Simulation summary

PBEsol with the coupling to phonons predicts that Sc8O7 (No. 225) has a Sommerfeld coefficient γ of 41.68 mJ/(mol K²). Boltzmann equation in PET-OMat, on a structure that the potential relaxed and DFT didn't gives YWB4 (No. 55) (temperature: 300) a mean lattice thermal conductivity at 300 K by the Boltzmann equation in a learned potential of 36.14 W/(m K), a lattice thermal conductivity in its best direction at 300 K by the Boltzmann equation in a learned potential of 42.95 W/(m K), a lattice thermal conductivity in its worst direction at 300 K by the Boltzmann equation in a learned potential of 32.60 W/(m K), a ratio of the best direction's lattice thermal conductivity to the worst's at 300 K by the Boltzmann equation in a learned potential of 1.32, a mean lattice thermal conductivity with one isotope of each element at 300 K by the Boltzmann equation in a learned potential of 38.29 W/(m K) and a mean width of the phonons, as a share of their frequency, at 300 K by the Boltzmann equation in a learned potential of 0.36 %.